Simulation summary

r²SCAN+U gives CeCs2Br5 [Pnma, no. 62] a site moments (Ce) of 1.00 μB. r²SCAN predicts that GaZnAu2 [P4/mmm, no. 123] has a nearest neighbours (Au–Zn) of 2.78 Å and a nearest neighbours (Au–Ga) of 2.81 Å. r²SCAN shifted to the HSE06 gap predicts that RbAg2F7 [C2/c] has an onset of direct absorption at 1 per μm of 3.11 eV, a calculated onset above band gap of 0.14 eV, an onset of direct absorption at 10 per μm of 3.26 eV, a direct absorption at 589 nm of 0.00 per μm and an efficiency of an ideal solar cell 0.5 μm thick by direct absorption of 3.4 %. r²SCAN predicts that delafossite RhAgO2 has a mean Bader charge (Ag) of 0.51 e, a mean Bader charge (Rh) of 1.38 e and a mean Bader charge (O) of -0.94 e. r²SCAN predicts that HfTiSbAs [P63mc] has an electrons per atom (filled shells, Hf 5d) of 3.2, a band centre from the Fermi level (filled shells, Hf 5d) of -3.03 eV, an electrons per atom (filled shells, Ti 3d) of 3.0, a band centre from the Fermi level (filled shells, Ti 3d) of -2.18 eV, an electrons per atom (filled shells, Sb 5s) of 1.5 and a band centre from the Fermi level (filled shells, Sb 5s) of -9.94 eV. r²SCAN+U gives Cr2(SO4)3 (chromium(III) sulphate) [P2_1/c, no. 14] a largest spin moment within a sphere of 2.43 μB and a best other order less best altermagnet of -1.1 meV per magnetic atom. r²SCAN gives LaMg3Cu [P21/m] a unscreened plasma energy of free electrons of 3.15 eV, a least unscreened plasma energy over polarisations of 2.77 eV, a lowest plasmon of 10.93 eV, a plasmonic quality −ε1/ε2 at 633 nm of 0.70, a sunlight absorbed by an opaque piece of 30 % and a daylight through a 10 nm film of 26 %. r²SCAN gives MgPtAu [Cm] a bulk modulus of 148 GPa.